Formula	Symmetry	Theory	Remark	Alloy formation enthalpy from the P4/mmm parent compounds Cs2SnGeBr6 and Cs2SnGeCl6 [meV per atom]
SnCs2GeBr3Cl3	Pmmm	DFT (LDA)	doubtful: it includes the strain energy of another functional's geometry	-3.990